Calculated properties

Sc5Al3N8 [P-6m2] / HSE06 / theoretical widest gap near the Fermi level 2.487 eV / theoretical gap between filled and empty levels 2.487 eV